{"formula": "Pt₂Sn₂SSe₇", "sg": "Cm, No. 8", "xc": "HSE", "calculated smallest direct gap [eV]": 1.169, "hole mass (harmonic mean over directions) [m_e]": 0.385}
{"formula": "HgCu₂SiS₂Te₂", "sg": "Fmm2, No. 42", "xc": "HSE", "lattice constant a [Å]": 8.264, "lattice constant b [Å]": 8.372, "lattice constant c [Å]": 11.03, "density [g/cm³]": 5.876, "mean distance to the nearest neighbour [Å]": 2.360, "mean distance from S to its 3 nearest neighbours [Å]": 2.287}
{"formula": "Ru5NiAl6", "sg": "P4/mmm", "case": "Fe substituting for Ru (site 3 of 3), 1 in 20", "xc": "r²SCAN", "substitution energy [eV]": 0.95}
{"formula": "ordered Ge₃.₅Si₁.₅C₃", "sg": "Cm, No. 8", "case": "P replacing C (site 1 of 6), doped with 8.33% phosphorus", "xc": "GGA-PBEsol", "density of states within about 0.4 eV of the Fermi level [states/eV per atom]": 0.151}
{"formula": "Pd14InSb", "sg": "P4/mmm", "case": "neutral In-on-Pd antisite (site 2 of 5), 32-atom cell, from the pure elements", "xc": "HSE", "remark": "doubtful: it includes the strain energy of another functional's geometry", "defect formation energy [eV]": -2.26}
{"formula": "MnNb2S6", "sg": "C2/m", "xc": "LDA", "remark": "not the ground state", "density of states within about 0.2 eV of the Fermi level [states/eV per atom]": 0.351, "spin polarisation near the Fermi level [%]": -52.22, "largest spin moment on one atom [μB]": 3.018}
{"formula": "Cu3PSe4", "sg": "Pmn21", "case": "I substituting for Se (site 3 of 3), 1 in 16", "xc": "r²SCAN", "lattice constant a [Å]": 7.827, "lattice constant b [Å]": 6.707, "lattice constant c [Å]": 6.396, "mean distance from the doped site to its 4 nearest neighbours [Å]": 2.704, "change in volume per atom [%]": 2.856}
{"formula": "Al₂InNiRh₂Hf₃", "sg": "Cm, No. 8", "case": "neutral Rh vacancy, simulation box of 27 atoms", "xc": "r²SCAN", "mean outward shift of the defect site's first shell of neighbours [Å]": -0.023, "largest shift of a host atom [Å]": 0.100}
{"formula": "(100)-oriented Cu₃Ni surface", "sg": "I4/mmm, No. 139", "case": "thickness t = 7.1 Å", "xc": "HSE", "work function [eV]": 4.48}
{"formula": "AgRaPoF", "sg": "P4/nmm, No. 129", "xc": "HSE", "volume [Å³/atom]": 27.8}
{"formula": "Al2BPAs2", "sg": "P3m1", "case": "(11-20) surface, 9.4 Å film", "xc": "HSE", "calculated band gap [eV]": 1.09}
{"formula": "Ti2TaRu4Al", "sg": "R3m", "case": "Nb substituting for Ta, 1 in 4", "xc": "HSE", "density of states within about 0.4 eV of the Fermi level [states/eV per atom]": 0.056}
{"formula": "(001)-oriented MoGe₂O₆ surface", "sg": "C2/c, No. 15", "case": "thickness t = 7.9 Å", "xc": "r²SCAN", "work function [eV]": 5.59}
{"formula": "CoC4N2H4Cl2", "case": "As substituting for C in a sheet, 1 in 8", "xc": "r²SCAN", "remark": "doubtful: the run may have ended in a false, metastable or unconverged electronic or spin state", "net spin moment of the cell [μB]": 1, "largest spin moment on one atom [μB]": 0.985}
{"formula": "InRh₄Ca₂Sb₃", "sg": "P-4m2, No. 115", "case": "neutral Sb vacancy (4-fold site), 30-atom supercell, referenced to the pure elements", "xc": "vdW-DF-C09", "remark": "doubtful: it includes the strain energy of another functional's geometry", "defect formation energy [eV]": 2.66}
{"formula": "AgCu4AuSn2", "sg": "Amm2", "case": "Mg substituting for Ag, 1 in 4", "xc": "PET-MAD-S 1.6 (machine-learned potential)", "substitution energy [eV]": -0.41}
{"formula": "(100)-oriented SnMg₂SiAs₄ surface", "sg": "I-4, No. 82", "case": "thickness t = 9.0 Å", "xc": "HSE", "ionization energy [eV]": 5.14}
{"formula": "AgBC₄N₄", "sg": "P-43m, No. 215", "case": "Cl replacing N, 1 out of 16", "xc": "GGA-PBEsol", "remark": "doubtful", "calculated widest gap near the Fermi level [eV]": 1.872}
{"formula": "Li₉NS₃", "sg": "Pm-3m, No. 221", "case": "Pb replacing Li (8-fold site), 1 out of 36", "xc": "TM", "remark": "doubtful: the moment doesn't fit the electron count, so bands are partly filled on this k-mesh", "calculated widest gap near the Fermi level [eV]": 1.448, "calculated gap between filled and empty levels [eV]": 0.000}
{"formula": "Cs2CaICl3", "sg": "Immm", "xc": "GGA-PBEsol", "mean electron mass [m_e]": 0.42}
{"formula": "(10-10)-oriented ZnZr₆Sb₂ surface", "sg": "P-62m, No. 189", "case": "thickness t = 6.6 Å", "xc": "r²SCAN+SOC", "work function [eV]": 3.68}
{"formula": "(10-10)-oriented SnPtMg surface", "sg": "P-62m, No. 189", "case": "thickness t = 17.2 Å", "xc": "PET-OMat-S (machine-learned potential)", "surface energy [J/m2]": 0.99}
{"formula": "(10-10)-oriented CmCl₃ surface", "sg": "P6₃/m, No. 176", "case": "thickness t = 12.7 Å", "xc": "GGA-PBEsol", "largest spin moment on one atom [μB]": 6.675}
{"formula": "(11-20)-oriented InNiNb₄C₂ surface", "sg": "P-6m2, No. 187", "case": "thickness t = 6.2 Å", "xc": "HISS", "density of states within about 0.2 eV of the Fermi level [states/eV per atom]": 0.418}
{"formula": "chalcopyrite SnZnAs₂", "sg": "I-42d, No. 122", "case": "Na replacing Zn, 1 out of 8", "xc": "HSE", "remark": "doubtful", "net spin moment of the cell [μB]": 1}
{"formula": "AlZr₂N", "sg": "R-3m, No. 166", "case": "neutral Zr vacancy, 52-atom supercell, referenced to the pure elements", "xc": "GGA-PBEsol", "remark": "doubtful", "defect formation energy [eV]": 3.32}
{"formula": "PdNa₂Cl₆", "sg": "R-3, No. 148", "case": "two-dimensional crystal, 3-layer", "xc": "r²SCAN+D3(BJ)", "electron affinity [eV]": 6.22}
{"formula": "SrZrPd2", "sg": "P4/mmm", "case": "(110) surface, 9.6 Å film", "xc": "HSE", "work function [eV]": 2.92}
{"formula": "Ti₅C₄N", "sg": "R-3m, No. 166", "case": "O replacing N, 1 out of 4", "xc": "r²SCAN", "substitution energy [eV]": -1.88}
{"formula": "(110)-oriented Ru₄VHf₅ surface", "sg": "P4/mmm, No. 123", "case": "thickness t = 9.1 Å", "xc": "PET-OMat-S (machine-learned potential)", "surface energy [J/m2]": 2.00}
{"formula": "Sc4InAl2N7", "sg": "Cm", "xc": "r²SCAN50", "calculated widest gap near the Fermi level [eV]": 4.876, "calculated gap between filled and empty levels [eV]": 4.876}
{"formula": "(10-10)-oriented LiIO₃ surface", "sg": "P6₃, No. 173", "case": "thickness t = 14.0 Å", "xc": "vdW-DF-C09", "electron affinity [eV]": 2.91}